DFT results

DFT (r2SCAN) gives the (10-13) surface of ZrVC2 [P63/mmc] a surface formation energy of 2.20 J m⁻².

DFT (r2SCAN) predicts that Zr$_{13}$N$_{15}$ [C2/m] has a magnetization M of 0.00 μB per atom.

DFT (r2SCAN) gives Ca$_{2}$Mg$_{3}$AgAs$_{4}$ [P$\bar{3}$m1] a magnetization M of 0.00 μB per atom.

an optimally tuned hybrid (PBE-based, with a spin-orbit correction) predicts that Zn$_{2}$TaN$_{3}$ [Cmc2$_{1}$] has a calculated energy difference ΔE$_{g}$ between the smallest direct and fundamental band gaps using the optimally tuned (OT) hybrid of 0.07 eV.

r2SCAN+rVV10 gives the (031) P$_{4}$S$_{3}$I$_{2}$ surface [Pnma] a surface formation energy of 0.19 J m⁻².

r2SCAN0 gives Nd2O3 [Ia-3] (remark: 4f moments left out) a magnetization M of 0.00 μB per atom.

DFT (r2SCAN) predicts that the (001) Sn$_{2}$(AsO$_{4}$)(PO$_{4}$)(OH)$_{2}$·2H$_{2}$O surface [P1] has a surface formation energy of 0.37 J m⁻².

DFT (r2SCAN) gives the (100) Cs$_{4}$SnF$_{3}$ surface [I$\bar{4}$3m] a semilocal IP of 2.31 eV and an EA (semi-local DFT) of -0.01 eV.